{"formula": "Bi2OSe2", "case": "neutral vacancy on the Bi sublattice (4-fold site) in a sheet, 20-atom cell", "xc": "GGA-PBE", "remark": "doubtful", "work function [eV]": 5.38}
{"formula": "O2PbSn", "sg": "P4/nmm", "case": "2D sheet, 2 layers", "xc": "revPBE+D3(BJ)", "electron affinity [eV]": 3.32}
{"formula": "Cu6Ni", "sg": "C2/m", "case": "(100) surface, 12.4 Å film", "xc": "GGA-PBEsol", "work function [eV]": 4.72}
{"formula": "AsNiSi", "sg": "F-43m", "xc": "revPBE", "density of states within about 0.2 eV of the Fermi level [states/eV per atom]": 0.521, "mean Fermi velocity [10⁵ m/s]": 6.288}
{"formula": "ordered HfSe0.25S0.75Te", "sg": "P3m1", "case": "2D sheet, 2 layers", "xc": "PBE+D3(BJ)", "cleavage energy [J/m²]": 0.45}
{"formula": "NiSi2Ti", "sg": "Pmmn", "case": "(001) surface, 9.7 Å film", "xc": "GGA-PBEsol", "work function [eV]": 3.64}
{"formula": "HfO6SnSr2", "sg": "I4/m", "case": "(100) surface, 8.7 Å film", "xc": "HSE06", "electron affinity [eV]": 3.01}
{"formula": "GeSiW", "sg": "Cmcm", "case": "(100) surface, 9.3 Å film", "xc": "GGA-PBEsol", "work function [eV]": 4.50}
{"formula": "zinc-blende ZnO", "case": "(110) surface, 11.5 Å film", "expt.": "bulk ZnO (zinc blende, F-43m): band gap = 3.27 eV", "xc": "GGA-PBE", "calculated smallest direct gap [eV]": 1.074}
{"formula": "FPPbZn", "sg": "P4/nmm", "case": "(100) surface, 5.9 Å film", "xc": "GGA-PBEsol", "ionization potential [eV]": 4.84}
{"formula": "B2Te5", "sg": "I4/m", "case": "(100) surface, 12.0 Å film", "xc": "PBE+D3(BJ)", "electron affinity [eV]": 4.42}
{"formula": "beta-lithium aluminide", "sg": "Fd-3m", "case": "(110) surface, 15.7 Å film", "xc": "PET-OMat-S (machine-learned potential)", "surface energy [J/m²]": 0.72}